Calculated properties

crystal & functional & remark & reaction energy (each species adsorbed separately) [eV] \\
\hline
reaction Ti(CH3)(Cp)* → Ti(Cp)* + CH3* on Si-terminated C54-TiSi2(111) & rev-vdW-DF2 & this method puts whole depositions too far uphill & -1.15 \\